Computed values

Formula; Space group; System; Functional; Remark; Defect formation enthalpy ΔH_f [eV]
Mg3Y3RhPd2; P31m, no. 157; neutral Pd vacancy (VPd), 27-atom supercell, referenced to the pure elements; HSE06; doubtful: it includes the strain energy of another functional's geometry; 2.55
Ta2W2MoS10; -; neutral Ta vacancy (VTa) (site 1 of 2) in a sheet, 30-atom supercell, referenced to the pure elements; rev-vdW-DF2; doubtful: it includes the strain energy of another functional's geometry; 6.17
Ga2Al2BAs5; R3m; neutral B-on-Ga antisite (site 1 of 2), 40-atom cell, from the pure elements; WC; doubtful: it includes the strain energy of another functional's geometry; 1.12
Pd7Au6Sn3; P4/mmm, no. 123; neutral Au antisite on the Sn site (AuSn) (next to 4 Au and 8 Pd), 32-atom supercell, referenced to the pure elements; HSE06; doubtful: it includes the strain energy of another functional's geometry; 0.96
FeCoP4; P2/m, no. 10; neutral Co vacancy (VCo), 24-atom supercell, referenced to the pure elements; WC; doubtful: it includes the strain energy of another functional's geometry; 3.52
Zr6Pb2O; P4/mnc, no. 128; neutral native O interstitial (O_i), 36-atom supercell, referenced to the pure elements; BEEF-vdW; doubtful: it includes the strain energy of another functional's geometry; -2.67
RuWO5; Pmma, no. 51; neutral O vacancy (VO) (next to 2 O, 1 Ru and 2 W), 28-atom supercell, referenced to the pure elements; r2SCAN; -; 3.80
Rh7Co2; P-31m, no. 162; neutral Rh vacancy (VRh) (next to 2 Co and 10 Rh), 27-atom cell, Rh-rich growth conditions; PET-OMat-S (machine-learned potential); not the ground state; 1.92